Computed values

compound, symmetry, case, functional, remark, magnetization M [μB/atom]
Rh₂Co₃Ni(112̄0) surface, P3m1, t_film = 6.4 Å, HSE06, -, 1.57
InMnVF₆, P312, -, HSE06, -, 0.78
L12 TiCo3, Pm-3m, "(311) surface, 4.3 Å film", r2SCAN, doubtful, 0.82
CaFeNiSi2, I-4m2, "(100) surface, 11.6 Å film", LDA, -, 0.08
RbTl₂Tb₃S₆, C2/m, -, PBEsol, -, 1.50
MnCdAl4O8, F-43m, -, LDA, -, 0.36
GdCu₂Ge₂(100) surface, I4/mmm, t_film = 6.0 Å, PBEsol, -, 1.44
HfMoO4, I41/amd, "(110) surface, 7.0 Å film", PBEsol, doubtful: two programs disagree under PBEsol, 0.33
Fe₅CoPd₄, Pmmm, -, r2SCAN+rVV10, -, 1.88
LaRhSb₂, -, "film with its surfaces parallel to the (100) planes, about 13 Å thick, orientation given in the ordered crystal's axes, with samarium in place of the outermost lanthanum", PBEsol, -, 0.49
Mn2As2O7, C2/m, "(110) surface, 15.7 Å film", r2SCAN, not the ground state, 0.91
manganese monogermanide (MnGe), P6/mmm, "(101̄1) slab, t_film = 10.8 Å", r2SCAN, -, 1.46
Mn₃CoNi₄Al₈, I4/mmm, -, PBEsol, -, 0.30
GdSi, Pnma, "(010) surface, 3.8 Å film", PBEsol+U, -, 3.56
Fe3Co6NiPd5, Cm, -, PBEsol, -, 1.39
CoPtCu₅, Cm, -, BLYP, -, 0.21
ScNiC₂, -, "film with its surfaces parallel to the (100) planes, thickness ≈ 8 Å, Cu substituted for the outermost Ni", PBEsol, -, 0.03
Fe₁₃Si₂, C2/m, -, HSE06, -, 2.30
manganous oxide (MnO), P6̄2m, -, r2SCAN, -, 2.39
Cd2Mn3O8, C2/m, "(110) surface, 10.0 Å film", HISS, not the ground state, 0.69
Cu2InFeSe4, I-42m, "(100) surface, 8.5 Å film", PBEsol, -, 0.40
manganese tetraboride (MnB₄), -, "film with its surfaces parallel to the (010) planes, around 11 Å in thickness", r2SCAN, doubtful, 0.21
AuCoO₂(112̄0) surface, R3̄m, t_film = 7.2 Å, HSE06, -, 0.40
ScZr₂Co, -, "film with its surfaces parallel to the (100) planes, about 9 Å thick, orientation given in the ordered crystal's axes, with iridium in place of the outermost cobalt", r2SCAN, -, 0.00